{"formula": "trigonal Fe2Si", "sg": "P-3m1", "case": "u: 7.4, j: 0.88, double counting: fixed, bands: r2scan, kelvin: 640", "xc": "r2SCAN+DMFT at 640 K with U = 7.4 eV, J = 0.88 eV and a fixed double counting, paramagnetic", "energy gap from paramagnetic DMFT [eV]": 0.0, "largest long-lived local moment along one axis in paramagnetic DMFT [μ_B]": 2.27, "largest DMFT instantaneous on-site magnetic moment (z component) [μ_B]": 2.57}
{"formula": "monoclinic Mn3CoB4", "sg": "Pm", "xc": "PBEsol+DMFT at 600 K with a fixed double counting, paramagnetic", "energy gap from paramagnetic DMFT [eV]": 0.0, "DMFT mass enhancement 1/Z": 2.77, "Sommerfeld coefficient γ per formula unit from DMFT [mJ/(mol K²)]": 63.0, "largest DMFT instantaneous on-site magnetic moment (z component) [μ_B]": 2.30, "largest long-lived local moment along one axis in paramagnetic DMFT [μ_B]": 1.36}
{"formula": "cubic La12Co6Te", "sg": "Im-3", "xc": "PBEsol+DMFT at 600 K with a fixed double counting, paramagnetic", "energy gap from paramagnetic DMFT [eV]": 0.0, "DMFT mass enhancement 1/Z": 1.16, "Sommerfeld coefficient γ per formula unit from DMFT [mJ/(mol K²)]": 77.6, "largest DMFT instantaneous on-site magnetic moment (z component) [μ_B]": 1.44, "largest long-lived local moment along one axis in paramagnetic DMFT [μ_B]": 0.19}
{"formula": "orthorhombic HfCoGe2", "sg": "Pbam", "case": "double counting: fixed, bands: r2scan, kelvin: 600", "xc": "r2SCAN+DMFT at 600 K with a fixed double counting, paramagnetic", "energy gap from paramagnetic DMFT [eV]": 0.0, "DMFT mass enhancement 1/Z": 1.30, "Sommerfeld coefficient γ per formula unit from DMFT [mJ/(mol K²)]": 8.9, "largest long-lived local moment along one axis in paramagnetic DMFT [μ_B]": 0.25, "largest DMFT instantaneous on-site magnetic moment (z component) [μ_B]": 1.41}
{"formula": "monoclinic FeNiSb4", "sg": "P2/m", "xc": "PBEsol+DMFT at 600 K with a fixed double counting, paramagnetic", "energy gap from paramagnetic DMFT [eV]": 0.0, "DMFT mass enhancement 1/Z": 2.12, "Sommerfeld coefficient γ per formula unit from DMFT [mJ/(mol K²)]": 21.3, "largest DMFT instantaneous on-site magnetic moment (z component) [μ_B]": 1.78, "long-time local moment from DMFT [μ_B]": 0.73}
{"formula": "1T-VSe2", "xc": "PBEsol+DMFT at 600 K with a fixed double counting, paramagnetic", "energy gap from paramagnetic DMFT [eV]": 0.0, "DMFT mass enhancement 1/Z": 1.62, "Sommerfeld coefficient γ per formula unit from DMFT [mJ/(mol K²)]": 12.3, "largest DMFT instantaneous on-site magnetic moment (z component) [μ_B]": 1.93, "largest long-lived local moment along one axis in paramagnetic DMFT [μ_B]": 0.63}
{"formula": "La12Co6Ga", "sg": "Im-3", "xc": "r2SCAN+DMFT at 600 K with a fixed double counting, paramagnetic", "energy gap from paramagnetic DMFT [eV]": 0.0, "DMFT mass enhancement 1/Z": 1.16, "Sommerfeld coefficient γ per formula unit from DMFT [mJ/(mol K²)]": 40.2, "largest DMFT instantaneous on-site magnetic moment (z component) [μ_B]": 1.40, "largest long-lived local moment along one axis in paramagnetic DMFT [μ_B]": 0.12}
{"formula": "Hf2Co17", "sg": "R-3m", "xc": "PBEsol+DMFT at 600 K with a fixed double counting, paramagnetic", "energy gap from paramagnetic DMFT [eV]": 0.0, "DMFT mass enhancement 1/Z": 2.04, "Sommerfeld coefficient γ per formula unit from DMFT [mJ/(mol K²)]": 299.9, "largest DMFT instantaneous on-site magnetic moment (z component) [μ_B]": 1.63, "largest long-lived local moment along one axis in paramagnetic DMFT [μ_B]": 0.86}
{"formula": "NiRh3Zn4", "sg": "P4/mmm", "xc": "PBEsol+DMFT at 600 K with a fixed double counting, paramagnetic", "energy gap from paramagnetic DMFT [eV]": 0.0, "DMFT mass enhancement 1/Z": 1.20, "Sommerfeld coefficient γ per formula unit from DMFT [mJ/(mol K²)]": 9.9, "largest DMFT instantaneous on-site magnetic moment (z component) [μ_B]": 1.07, "largest long-lived local moment along one axis in paramagnetic DMFT [μ_B]": 0.10}
{"formula": "tetragonal Fe2Co", "sg": "I4/mmm", "xc": "r2SCAN+DMFT at 600 K with a fixed double counting, paramagnetic", "energy gap from paramagnetic DMFT [eV]": 0.0, "largest DMFT instantaneous on-site magnetic moment (z component) [μ_B]": 2.48, "largest long-lived local moment along one axis in paramagnetic DMFT [μ_B]": 2.05}
{"formula": "cubic Co21Ge2B6", "sg": "Fm-3m", "xc": "PBEsol+DMFT at 600 K with a fixed double counting, paramagnetic", "energy gap from paramagnetic DMFT [eV]": 0.0, "DMFT mass enhancement 1/Z": 1.75, "Sommerfeld coefficient γ per formula unit from DMFT [mJ/(mol K²)]": 231.7, "largest DMFT instantaneous on-site magnetic moment (z component) [μ_B]": 1.60, "largest long-lived local moment along one axis in paramagnetic DMFT [μ_B]": 0.58}
{"formula": "orthorhombic MnCo4Al3", "sg": "Pmmm", "xc": "r2SCAN+DMFT at 600 K with a fixed double counting, paramagnetic", "energy gap from paramagnetic DMFT [eV]": 0.0, "instantaneous on-site magnetic moment m_inst (DMFT) [μ_B]": 3.499, "long-time local moment from DMFT [μ_B]": 3.28}